Simulation summary

double perovskite strontium aluminum tantalate (Fm3̄m, #225) by hybrid DFT (HSE06) → average volume per atom 11.8 Å^3/atom
Mo2AlC MAX phase (P63/mmc) by DFT (r2SCAN) → ρph(300 K) in the ab plane 12.53 μΩ·cm, phonon-limited resistivity along the c axis at 300 K 36.02 μΩ·cm, electron-phonon coupling strength λ 0.377, mean free path le of conduction electrons at 300 K 7.367 nm